C6H5FN2 (P-1) by rVV10 -> atomic volume 10.0 Å3/atom
Ga7NP6 (I-4m2) by DFT-r2SCAN -> atomic volume 18.8 Å3/atom